Simulation summary

HSE06 predicts that Pd2AuCu (P4/mmm, no. 123) has a volume per atom of 15.0 Å3/atom.